Calculated properties

formula	space group	system	method	remark	result
gaseous ZnMe(iPr)	-	name: isopropyl(methyl)zinc	ωB97M-V//ωB97X-D3(BJ)	-	proportion of C 2p character in the vertically ionised molecular orbital 75 %; proportion of H 1s character in the vertically ionised molecular orbital 13 %; proportion of C 2s character in the vertically ionised molecular orbital 5 %; proportion of the orbital vacated on vertical ionisation lying outside the occupied shells of the free atoms 4 %; √⟨r²⟩ of the orbital emptied upon vertical ionization 2.1 Å
MoI$_3$/Mo(111)	-	-	detailed balance with unit sticking on rev-vdW-DF2	this method missed its lab check on binding energies	log10 k$_{des}$ (s⁻¹) at 200 °C -71.7; log10 k$_{des}$ (s⁻¹) at 300 °C -56.0; log10 k$_{des}$ (s⁻¹) at 400 °C -45.0
one Au atom on a free-standing 1H-WSe$_2$ sheet missing one complete WSe_6 trigonal prism	-	-	RPBE on r2SCAN+rVV10 geometries	the same calculation in r2SCAN+rVV10 missed its lab check; the empty opening is metastable	−ΔE$_{ads}$ at the most stable site, relative to the free atom 4.31 eV; energy change from an adatom on the pristine sheet to the most stable site -4.05 eV
OH/H-terminated Ge(100)-(2×1) (one of each per dimer, all OH on the same side of the dimer row)	-	O atom (in ClMoO2; bonded to Mo; one of 2 alike) of the adsorbed product of the step O-H* + MoO2Cl2 → O-MoO2Cl* + HCl, at a coverage of 0.78/nm²	PBEsol ΔSCF on r2SCAN+rVV10 geometries	its lab check passed, but had no case like this; the product may have lower forms; less sure, as electrons probably drifted into a level that the hole pulls down	binding energy E$_b$ of the oxygen 1s level with respect to the vacuum level of the surface without adsorbates (calibrated to one measured line) 535.29 eV
Zn$_3$Ni$_2$Ca	P6/mmm	r²SCAN geometry	r2SCAN	-	⟨v$_F$⟩ 5.32 ×10⁵ m/s
HF-assisted hydrolysis of the Si–O bond in the SiO$_2$ cluster model Si(OH)$_3$-OSiH$_3$ in aqueous solution	-	3 additional explicit H₂O, etchant at 1 mol L⁻¹, alternative pathway (associative) rather than the lowest found	r2SCAN-D4/SMD//B3LYP-D4	this method missed its lab check	Gibbs free energy barrier at 25 °C (largest rise from the reactants or any preceding minimum) 79.9 kJ mol⁻¹
(0001) surface of β-Si$_3$N$_4$ with NH$_2$ and NH coverages of 6.0 and 6.0 nm⁻²	-	N atom (in H4NSi; bonded to 2 H and Si; accepting an H bond from N) of the adsorbed product of the step N-SiH2I* + NH3 → N-SiH2(NH2)* + HI (earlier: SiH2I2 binds at N-H and loses I as HI), at a coverage of 0.67/nm²	r2SCAN ΔSCF on r2SCAN+rVV10 geometries	not checked against measurements; the product may have lower forms	shift in N 1s core ionisation energy relative to nitrogen attached to 3 H in NH$_3$ gas -2.28 eV; initial-state component of the N 1s binding energy shift with respect to N coordinated by 3 H atoms in gaseous NH$_3$ -0.27 eV; screening contribution to the N 1s binding energy shift with respect to N bound to 3 H atoms in gaseous NH$_3$ -2.01 eV
zincblende GaN with 2.08% B cation substitution	-	fully relaxed, single Ga$_{47}$BN$_{48}$ SQS	HSE06 on r2SCAN+rVV10 geometries	this method missed its lab check	calculated bandgap energy (counting any defect levels) 3.13 eV
the gas-phase dissociative ionization e⁻ + Ir(MeCp)(chd) → Ir(MeCp)⁺ + chd + 2 e⁻	-	chd: 1,3-cyclohexadiene	ωB97M-V//ωB97X-D3(BJ)	not checked against measurements	0 K thermochemical threshold energy 11.01 eV
H2S adsorbed on bare Ni(100)	-	coverage 1.04 per nm², intact	r2SCAN+rVV10	this method missed its lab check; at best metastable, as a reacted form is lower in r2SCAN+rVV10	E$_{ads}$ (negative for stable adsorption) -1.33 eV
H-transfer step from adsorbed CH$_2$C(O)CHC(CH)O to the Ru(0001) surface, CH$_2$C(O)CHC(CH)O* → CH$_2$C(O)CHC(C)O* + H*	-	-	RPBE//rev-vdW-DF2	-	forward barrier E$_a$,fwd, referenced to the adsorbed reactant 0.45 eV
wurtzite AlN	-	bismuth-for-aluminum substitution, defect conc. 1E20/cm³, charge 0	HSE06 (partly with r2SCAN force constants) + T-matrix and Boltzmann transport	the same calculation in r2SCAN missed its lab check	avg. phonon-defect relaxation rate 1/τ$_{def}$ (f = 2 THz) 190 ns⁻¹; avg. phonon-defect relaxation rate 1/τ$_{def}$ (f = 3 THz) 260 ns⁻¹; avg. phonon-defect relaxation rate 1/τ$_{def}$ (f = 4 THz) 81 ns⁻¹; avg. phonon-defect relaxation rate 1/τ$_{def}$ (f = 6 THz) 87 ns⁻¹; avg. phonon-defect relaxation rate 1/τ$_{def}$ (f = 8 THz) 120 ns⁻¹; avg. phonon-defect relaxation rate 1/τ$_{def}$ (f = 12 THz) 120 ns⁻¹